Simulation summary

Task: estimate the r2SCAN+rVV10 result for Li2SrSiTe2Se2 in Fmm2.
Answer: calculated band gap 1.6 eV

Q: What does HSE06 give for BaPdF5 in C2/c?
A: The calculated band gap is 2.9 eV.

Task: estimate the DD-RSH-CAM result for CaMg2P2 in P-3m1.
Answer: calculated band gap 2.4 eV

Q: What does r2SCAN+rVV10 give for VS in Cmcm?
A: The calculated band gap is 0.9 eV.

Task: estimate the HSE06 result for NdNOF4 in P21/m (remark: 4f levels left out).
Answer: calculated band gap 4.9 eV

Task: estimate the HSE06 result for KNaLiP7 in P212121.
Answer: calculated band gap 2.9 eV

Q: What does HSE06 give for In4Ge(PF6)4Cl2 in C2?
A: The calculated band gap is 5.2 eV.

Q: What does HSE06 give for ZnRuS4 in P21/c?
A: The calculated band gap is 1.4 eV.

Q: What does HSE06 give for As2Se5 in Cc?
A: The calculated band gap is 1.5 eV.

Q: What does HSEsol give for CsCuZnTiSe4 in Ama2?
A: The calculated band gap is 2.6 eV.

Q: What does DD-RSH-CAM with spin-orbit coupling give for Mg2SnGeP4 in I-4?
A: The calculated band gap is 2.4 eV.

Q: What does HSE06 give for Ca2BC3O5N3 in R3?
A: The calculated band gap is 5.7 eV.

Task: estimate the HSE06 result for InSi8P in R3m.
Answer: calculated band gap 1.1 eV

Q: What does HSE06 give for LiAg2SbSeS3 in Pc?
A: The calculated band gap is 1.8 eV.

Task: estimate the HSE06 result for Ba4GeSb4 in P-43n.
Answer: calculated band gap 0.9 eV

Q: What does HSE06 give for G-La2Si2O7 in P21/c?
A: The calculated band gap is 6.9 eV.

Task: estimate the HSE06 result for Sr2HfO4 in Pbca.
Answer: calculated band gap 5.7 eV

Q: What does HSE06 give for Si2O(O2)3 in R-3m?
A: The calculated band gap is 4.6 eV.

Task: estimate the DD-r2SCANH result for VOF3 in P-421m.
Answer: calculated band gap 7.8 eV

Task: estimate the r2SCAN+rVV10 result for ordered NiTe0.5S1.5 in R-3m.
Answer: calculated band gap 0.0 eV

Q: What does HSE06 give for HfZrO4 in Pc?
A: The calculated band gap is 5.7 eV.

Task: estimate the HSE06 result for MgBr2 in P-3m1.
Answer: calculated band gap 5.6 eV
As measured, it has a band gap of 8.2 eV.

Task: estimate the HSE06 result for Li6C3Cl2 in P21/c.
Answer: calculated band gap 3.2 eV

Task: estimate the r2SCAN+U result for RhVO4 in I41md.
Answer: calculated band gap 0.4 eV

Task: estimate the HSE06 result for Mg4CrS5 in C2/m.
Answer: calculated band gap 1.9 eV

Q: What does DD-r2SCANH with spin-orbit coupling give for Al2SiSe in I-42d?
A: The calculated band gap is 1.9 eV.

Q: What does r2SCAN+rVV10 give for Na4TeI2 in I4/mmm?
A: The calculated band gap is 3.0 eV.

Task: estimate the HSE06 result for La4Si3 in I-43d.
Answer: calculated band gap 0.0 eV

Task: estimate the r2SCAN result for AgNiCoO4 in P2/c.
Answer: calculated band gap 0.6 eV

Q: What does HSE06 with spin-orbit coupling give for CuTeBr in P4122?
A: The calculated band gap is 1.5 eV.
Experimentally, CuTeBr (I41/amd) has an optical gap of 1.4 eV (single crystal, 298 K, spectral reflectance).

Task: estimate the HSE06 result for Zn2Be11S12 in C2.
Answer: calculated band gap 2.4 eV

Q: What does r2SCAN give for CdHfN2 in R-3m?
A: The calculated band gap is 2.1 eV.